First-principles data

## GeS₂ in non-crystalline form, one HCl molecule, at the bottleneck of one simulation cell, centered 2.56 Å from the nearest atom of the unperturbed glass, shortest guest–host contact H···S 1.97 Å
r2SCAN+rVV10 results
remark: a learned potential made the glass; for the intact gas, which may also react with the glass
jump length across the barrier: 5.7 angstrom
maximum net displacement of a glass atom in the jump over the barrier: 1.1 angstrom
single-jump E_a from the less stable side (coarser settings): 0.19 eV
hopping barrier for that one jump from its deeper minimum, using coarser settings: 0.72 eV